DFT results

defect chalcopyrite mercury thiogallate, neutral S self-interstitial (S_i), 35-atom cell, μi = μi(pure element) | PET-OMAD-S (machine-learned potential) | formation energy: 1.56 eV
Co1 Mn2 Sn1 (space group F-43m, #216), (110) surface plane, 8.4 Å thick layer | GGA-PBEsol (remark: doubtful: the cells may be in different spin or electronic states, so their differences needn't come from the stated change) | density of states within about 0.2 eV of the Fermi level: 0.728 states/eV per atom | spin polarisation near the Fermi level: -18.16 % | largest spin moment on one atom: 3.740 μB
Cu1 Pt1 W1 (space group P4/nmm, #129) | r2SCAN meta-GGA | density of states within about 0.4 eV of the Fermi level: 0.384 states/eV per atom
trinickel boride (space group P1, #1), substitutional Fe impurity at the Ni site (FeNi) (next to 3 B and 10 Ni), 1 out of 24 | MACE-MPA-0 (machine-learned potential) | substitution energy: 0.11 eV
ordered MgS0.25Te0.75 (space group Pmn2_1, #31), substitutional Ga impurity at the Mg site (GaMg) (site 3 of 3), 1 out of 16 | DFT-LDA (remark: doubtful: the moment doesn't fit the electron count, so bands are partly filled on this k-mesh) | net spin moment of the cell: 0.876 μB | largest spin moment on one atom: 0.171 μB
Mo1 S6 Sn1 W1 (space group Cm, #8), freestanding sheet, 2-layer slab | HISS+SOC | mean electron effective mass: 1.50 m_e
V5Au (space group Cmmm), (100) surface, 6.5 Å film | r2SCAN meta-GGA | density of states within about 0.2 eV of the Fermi level: 1.304 states/eV per atom
Al1 Au1 (space group P4/nmm, #129), (001) surface plane, 21.0 Å thick layer | GGA-PBEsol | surface energy: 1.09 J/m2